First-principles data

DFT-HSE06 predicts that the (121) facet of YAlS3 in No. 62 (terminated by 3 S over S, from the bulk band edges) has an ionization potential of 7.15 eV.
DFT-r2SCAN gives the (110) facet of Ru2Si3 in No. 60 (terminated by Si over Si and Si, from the bulk band edges) an ionization potential of 4.96 eV.
DFT-r2SCAN gives the (201) facet of Mg2Te3O8 in No. 15 (terminated by Te (out of MgTe) over O, O, O, O, Mg (out of MgTe), Te, MgTe, O, O, O, O, O, O, O, O, MgTe and Te, from the bulk band edges) an ionization potential of 6.38 eV.
DFT-HSE06 predicts that the (10-10) facet of Sr3HfTi2O9 in No. 164 (terminated by half a plane of O over SrTiO, 2 O and SrHfO, from the bulk band edges) has an ionization potential of 7.45 eV.
DFT-r2SCAN gives the (010) facet of LiLa2OsO6 in No. 14 (terminated by O over O, from the bulk band edges) an ionization potential of 4.98 eV.
DFT-HSE06 gives the (001) surface of BeSnAsP in I212121 (ending in half a plane of As over BeSn, from the bulk band edges) an ionization potential of 5.44 eV.
DFT-HSE06 gives the (100) facet of SrSeO3 in No. 62 (terminated by O over Se, from the bulk band edges) an ionization potential of 6.44 eV.
DFT-HSE06 gives the (110) facet of Cd2Ge2As3P in No. 5 (terminated by half a plane of As over Cd, from the bulk band edges) an ionization potential of 4.62 eV.
r2SCAN+U predicts that the (10-11) facet of PbNiF6 in No. 148 (terminated by half a plane of Ni over F, from the bulk band edges) has an ionization potential of 10.06 eV.
DFT-HSE06 gives the (101) facet of Na4CoO4 in No. 2 (terminated by Na over NaO, from the bulk band edges) an ionization potential of 4.89 eV.
DFT-r2SCAN gives the (100) facet of RbF·H2O in No. 62 (terminated by O over 2 H, from the bulk band edges) an ionization potential of 8.12 eV.
DFT-r2SCAN predicts that the (100) surface of ScV3O9 in C2/c (ending in half a plane of Sc over O, from the bulk band edges) has an ionization potential of 8.32 eV.